HSE06 hybrid DFT gives the F-Hf pair (FO–HfSi) in alpha-quartz SiO2 (total magnetic moment 0 μB for q = +1 and 1 μB for q = 0, metastable configuration at q = 0) (remark: it has rearranged away from the named sites; one charge is never the lowest (negative U); such energies were too low in their lab check) an optical ionization energy (vertical) for electron detrapping from charge 0 of 3.48 eV and a vertical emission energy for radiative capture of a hole by the defect in charge state 0 of 4.35 eV. PBE0-D3(BJ) on r2SCAN+rVV10 geometries gives the reaction Sn-O + HBr → Sn-Br + H-O of one molecule with one Sn-O bond in non-crystalline SnO2 (scission of one 1.98 Å bond chosen for its low-energy product, with 6 O around the attacked tin and 2 Sn subtending 125° at the leaving oxygen) (remark: a learned potential made the glass; the molecule falls apart with no barrier) a theoretical Γ–Γ gap of the periodic cell in the product configuration of 2.80 eV. HSE06 hybrid DFT predicts that the C-Ca pair (CO–CaHf) in monoclinic HfO2 (0 charge state, total spin 1, O site with 3 bonds to Hf averaging 2.08 Å, approximate point group C1) has a total spin-up minus spin-down population of the C atoms of 1.25 electrons, a total spin-up minus spin-down population of the Ca atoms of 0.04 electrons, a total spin-up minus spin-down population of the Hf atoms of 0.21 electrons and a total spin-up minus spin-down population of the O atoms of 0.50 electrons. CCSD(T)//ωB97X-D3(BJ) gives the gas-phase dissociative electron attachment e⁻ + SnMe3(NHMe) → SnMe2(NHMe)⁻ + CH3 (remark: not checked against measurements) a 0 K thermochemical threshold energy of 1.16 eV. r2SCAN+rVV10 on rev-vdW-DF2 geometries predicts that an ordered monolayer of the carboxylic acid C13H26O2 (R-COOH → RCOO* + ½ H2, R = dodecyl) on clean iridium (111) surface (coverage 5.24 molecules nm⁻², 1 per surface cell) (remark: not checked against measurements; a thicker slab probably binds a little more strongly) has an average reaction energy per adsorbate (uncoated surface and gas as reference, negative = favourable) of -1.78 eV. r2SCAN + T-matrix predicts that the Cl interstitial (Cl_i) in w-AlN (charge state +1) (remark: not checked against measurements; the defect's scattering is probably a little low; a charged defect's resonance can depend on the cell's size) has a first (lowest) phonon-scattering resonance frequency, from phase shifts, whether sharp or broad of 4.3 THz. HSE06 on r2SCAN geometries gives a Zn atom (bonded to 3 O; to 5 O without the defect; 2.27 Å from the defect) at an O vacancy with one H 4.0 Å away (charge +1; as H on metal; the missing O was bonded to 1 In and 2 Zn; the metals nearest to the vacant site are Zn at 1.8 Å, In at 2.2 Å, Zn at 2.3 Å, In at 2.8 Å and Ga at 3.1 Å) in a-InGaZnO4 (cooling rate 270 K/ps) (remark: such values missed their lab check; a learned potential made the glass; includes a lasting rearrangement of the glass) a ⁶⁷Zn quadrupole coupling constant (C_Q) of 48.8 MHz. TASK on r2SCAN geometries predicts that heavily silicon-doped GaSb (F-43m, 1.1×10²¹ dopant atoms/cm³ on 6.25% of the antimony sites) (periodically repeated neutral impurity, at the pure host's r2SCAN+rVV10 lattice constants, SOC not included) (remark: not checked against measurements) has a free holes per dopant of 1. ωB97M-V/SMD//B3LYP-D4 gives the third transition state in the aqueous cleavage of the Zr-O bond of ZrF3-OZr(OH)3 (a cluster model of ZrO2) by H3PO4 (3 further explicit waters, etchant at 1 mol/L, a path on which the metal first binds the new group; at this point: Zr-O forms) a bond order (Wiberg) of the Zr–O linkage to the departing fragment of 0.42 and a WBI(Zr–O, forming) of 0.09. DFT (PBEsol) gives polar orthorhombic HfO2 (space group 29) with cation-site Y at 6.25% and compensating O vacancies on 1.56% of the O sublattice ((001) layer, -2% biaxial strain, one quasi-random Hf30Y2O63 structure, lowest polarization-inversion path found with no constraint on the path, 32 formula units) (remark: not checked against measurements; the path passes a structure below both polar states) a polarisation switching barrier of 28.1 meV per formula unit. r2SCAN+rVV10 predicts that Sn-doped polar orthorhombic ZrO2 (Pca2₁) with Sn on 6.25% of cation sites ((001) layer under equibiaxial strain of 0%, one Zr30Sn2O64 special quasi-random cell, domain-wall-free switching through Pbcm with oxygen displaced across the cation layers) has a mean anion displacement relative to the cations of 0.714 Å and a Z* of an anion averaged over its travel of -2.03 e. HISS + one-dimensional multiphonon theory with HSE06 coupling predicts that the O-Sc pair (OC–ScSi) in 4H-SiC (C_h–Si_k site pair, total magnetization 0 μ_B (q = +1) and 1 μ_B (q = 0)) (remark: the carrier changes its orbital on the way; such values missed their lab check badly, and real capture can be far faster) has a direct nonradiative multiphonon hole capture cross section at T = 300 K, initial charge state 0 of 4.7e-23 cm². DFT (PBEsol) gives a single Ir atom adsorbed on Ag(110) (remark: the same calculation in r2SCAN+rVV10 missed its lab check on metal adatoms; the adatom is metastable, as it's lower once it enters or rearranges the surface; functionals disagree on its spin) an adatom adsorption energy E_ads (gas-phase atom as zero, negative if bound) of -5.209 eV. transition-state theory on rev-vdW-DF2 with r2SCAN+rVV10's prefactor gives an isolated Bi atom on 2×1-reconstructed Si(100) with each dimer atom capped by one Cl (remark: the same calculation in r2SCAN+rVV10 missed its lab check on barriers; the adatom is metastable, as it's lower once it enters or rearranges the surface; the prefactor is assumed, and may be tenfold off; only a scale, as the barrier is under 3 kT) a hopping rate per path in the second easiest direction at 25 °C of 5.1e+10 s⁻¹, a hopping rate per path in the second easiest direction at 100 °C of 7.6e+10 s⁻¹, a hopping rate per path in the second easiest direction at 250 °C of 1.2e+11 s⁻¹ and a hopping rate per path in the second easiest direction at 400 °C of 1.5e+11 s⁻¹. ωB97M-V with measured sublimation enthalpies predicts that the reaction Ru(CH3)Cp(CO)2(g) + 8 CH3CH(CH3)OH(g) → Ru(s) + 8 CH3C(CH3)O(g) + 2 CO(g) + 6 CH4(g) (remark: this method missed its lab check) has a ΔH(298 K) of reaction of -0.67 eV. r2SCAN meta-GGA predicts that a Zn atom (bonded to 4 O at 1.91 to 2.08 Å) in amorphous In-Zn-O with In:Zn = 1:5 (non-defective cell, melt-quench realization 5) (remark: such values missed their lab check; a learned potential made the glass) has a ⁶⁷Zn quadrupole coupling constant (C_Q) of -16.4 MHz and an electric-field-gradient (EFG) asymmetry η of 0.09. r2SCAN on r2SCAN+rVV10 geometries predicts that intact adsorbed tricarbonyl(2,3-dimethylbutadiene)ruthenium on amorphous Al2O3 with 7.2 OH per nm² (coverage 0.90 per nm²) (remark: one small patch, and a learned potential made the glass; the surface is metastable, as it has a lower form) has an adsorbate-induced vacuum level shift relative to the adsorbate-free surface of -0.21 eV. HSE06 on r2SCAN geometries gives a Zn atom (bonded to 4 O at 1.94 to 2.10 Å) in non-crystalline In–Ga–Zn oxide with [In]:[Ga]:[Zn] = 2:3:1 (non-defective cell, melt-quench realization 4) (remark: such values missed their lab check; a learned potential made the glass) a ⁶⁷Zn quadrupole coupling constant (C_Q) of 21.7 MHz. rev-vdW-DF2 predicts that the reaction MoO2(acac)2* → MoO2(acac)* + acac* on Mo(110) precovered with 9.1 O per nm² (1.75 nm² cell, acac: acetylacetonate) (remark: the barrier may be too high, as the path starts above the reactants' lowest state; DFT didn't follow the whole path) has a Mo–O distance in the transition state, breaking bond of 2.10 Å, a transition-state imaginary-mode wavenumber with immobile slab atoms, sign dropped of 122 cm⁻¹, a net adsorbate charge at the transition state from Bader analysis of -1.63 e and a ZPE(TS) − ZPE(reactant state) of -0.03 eV. HSE06 on r2SCAN geometries gives an O atom (bonded to 4 In; 3.19 Å from the defect) at an O vacancy holding one H (charge +1; as H on metal; the missing O was bonded to 4 In; nearest metals In at 2.3 Å, In at 2.4 Å, In at 2.5 Å, In at 2.5 Å and In at 3.0 Å) in amorphous In2O3 (remark: such values missed their lab check; a learned potential made the glass) a ¹⁷O quadrupole coupling constant (C_Q) of -1.56 MHz. PBE0-D3(BJ)//ωB97X-D3(BJ) gives gaseous RhHBrCl3 (remark: the singlet is spin-contaminated, so the true gap may be twice this; a species has a lower, rearranged form) a S–T gap (E_singlet − E_triplet) of 5.0 kJ/mol. PBEsol on HSE06 geometries gives the C-vacancy pair (CP–VP) in zincblende InP (charge +1, spin 1/2, about Cs symmetry, nucleus: In with 4 P at 2.55 to 2.58 Å, 4.1 Å from the atom with the most spin) (remark: this charge is never the stable one) an atomic spin population (Voronoi partitioning) of 0.009 electrons. r2SCAN meta-GGA gives beryllium on the gallium sublattice at the Ga core of an undissociated 60° perfect dislocation in GaAs (F-43m) (Burgers vector 1/2⟨110⟩, line along ⟨110⟩, glide plane (111), core structure: glide set, with a 5/7 ring and a single period, one defect per 16.0 Å of line) (remark: this method missed its lab check in Si; includes the potential of a charged line, which depends on the cell) an Eb to the dislocation (Eb > 0 attractive), EF − E_VBM = 0.16 eV of 0.27 eV and an Eb to the dislocation (Eb > 0 attractive), EF − E_VBM = 0.72 eV of 0.27 eV. harmonic transition-state theory on optB88-vdW//rev-vdW-DF2 predicts that the reaction SiI2OCH(CH2N(CH3)2)(CH3)* → dmap* + SiI2* on Ni/Si-terminated NiSi(010) (axes b < a < c) (dmap: 1-dimethylamino-2-propoxide) (remark: the same calculation in rev-vdW-DF2 missed its lab check on barriers; the surface itself rearranges) has a log10 of the rate constant of the forward reaction in s⁻¹ at 200 °C of 8.5, a log10 of the rate constant of the forward reaction in s⁻¹ at 300 °C of 9.2, a log10 of the rate constant of the forward reaction in s⁻¹ at 400 °C of 9.7 and a log10 of the reverse rate coefficient in s⁻¹ per surface site at 300 °C, for unit coverages of the reacting species of 4.2. TASK on r2SCAN geometries predicts that Al-site-doped AlSb (F-43m) with 5.4×10²⁰ Zn atoms per cm³ (3.12% of that sublattice) (periodically repeated neutral impurity, at the pure host's r2SCAN+rVV10 lattice constants, SOC not included) (remark: the same calculation in HSE06 missed its lab check) has a theoretical bandgap shift of the undoped host with the same number of holes and a uniform compensating background of 0.019 eV, a hole effective mass from the plasma frequency (undoped host in jellium, same p) of 0.410 mₑ and an unscreened plasma energy Ep of the host crystal with the same hole density compensated by jellium instead of dopant ions of 1.34 eV. PBEsol on HSE06 geometries predicts that substitutional Ta on the Ti site (TaTi) in rutile TiO2 (P42/mnm) (charge 0, spin 1/2, about C2v symmetry, nucleus: O with 3 Ti at 1.86 to 2.03 Å, 2.03 Å from the atom with the most spin, mean of 2 alike, the lower in isotropic coupling's size of 2 such) (remark: the defect's images may have set the spin's place; the sign means little, as η is near 1) has a ¹⁷O quadrupolar coupling constant CQ of 0.88 MHz. harmonic transition-state theory on r2SCAN+rVV10//rev-vdW-DF2 gives CH3CCH(ads) → CH2CCH(ads) + H(ads) on the Rh(100) surface (remark: the same calculation in rev-vdW-DF2 missed its lab check on barriers) a log10 of the rate constant of the forward reaction in s⁻¹ at 200 °C of 8.3, a log10 of the rate constant of the forward reaction in s⁻¹ at 300 °C of 9.0, a log10 of the rate constant of the forward reaction in s⁻¹ at 400 °C of 9.5, a log10 of the reverse rate coefficient in s⁻¹ per surface site at 300 °C, for unit coverages of the reacting species of 7.8 and a log10 of the reactive sticking probability at 300 °C of 0.0. r2SCAN+rVV10 predicts that a Pca2_1 Hf0.5Zr0.5O2 (101) slab in vacuum (8 cation layers) (P along c, Hf and Zr ordered on alternate planes, 1×2 in-plane supercell, transfer of 1 O²⁻ per 74 Å² from the negative side to the positive side) (remark: not checked against measurements) has a separation of cation layers 1 and 2 (layer 1 at the face with positive polarization charge) of 1.460 Å, a separation of cation layers 2 and 3 (layer 1 at the face with positive polarization charge) of 1.979 Å, a separation of cation layers 3 and 4 (layer 1 at the face with positive polarization charge) of 1.790 Å, a separation of cation layers 4 and 5 (layer 1 at the face with positive polarization charge) of 1.822 Å, a separation of cation layers 5 and 6 (layer 1 at the face with positive polarization charge) of 1.808 Å and a separation of cation layers 6 and 7 (layer 1 at the face with positive polarization charge) of 1.885 Å. PBEsol + defect scattering theory predicts that the O-vacancy pair (O_i–V_Al) in Al3Ta (I4/mmm) (V_Al at Wyckoff 4d, D0₂₂ (Al3Ti-type)) (remark: not checked against measurements; only the initial slope, as a whole at.% may add far less; spin-orbit coupling would change it) has an average residual resistivity per at.% over crystal directions, dilute limit of 77.4 μΩ cm per at.%. HSE06 hybrid DFT gives the In-Zn pair (InGa–ZnGa) in wurtzite GaN (total magnetization (μB): 1 for q = 0, 0 for q = -1) (remark: such values missed their lab check) an effective phonon energy at charge 0, 0/-1 configuration coordinate of 28 meV, a Franck–Condon relaxation energy in charge state -1 after a vertical transition from charge state 0 of 0.45 eV, a dimensionless Huang–Rhys coupling constant S for the defect relaxing in charge state -1 from its charge 0 geometry of 9.5, an effective phonon energy at charge -1, 0/-1 configuration coordinate of 39 meV and a luminescence band width at 0 K for capture of an electron by the defect with charge 0 of 0.40 eV. r2SCAN meta-GGA predicts that an O atom (bonded to 1 In and 3 Zn; 2.85 Å from the defect) at an O vacancy (charge +2; the missing O was bonded to 3 In and 1 Zn; nearest metals Zn at 2.4 Å, In at 2.4 Å, In at 2.5 Å, In at 2.7 Å and In at 2.9 Å) in non-crystalline In–Ga–Zn oxide with [In]:[Ga]:[Zn] = 1:3:6 (remark: such values missed their lab check; a learned potential made the glass; includes a lasting rearrangement of the glass) has a ¹⁷O quadrupole coupling constant (C_Q) of -2.14 MHz and an electric-field-gradient (EFG) asymmetry η of 0.25. DD-PBE0 on HSE06 geometries predicts that the Sn-H pair (Sn_Ge–H_i) in diamond-cubic Ge (at the measured lattice, charge 0, spin 1/2, about C3v symmetry, nucleus: Ge with 3 Ge at 2.43 to 2.45 Å and 1 Sn at 2.60 Å, 2.6 Å from the atom with the most spin, mean of 3 alike) (remark: this charge is never the stable one; sensitive to the k-mesh; rough, as it's sensitive to the k-mesh; the isotropic part lacks core polarization) has an a_iso(⁷³Ge) of -5.11 MHz and a ⁷³Ge anisotropic hf coupling A_aniso (A∥ = A_iso + 2A_aniso) of -1.46 MHz.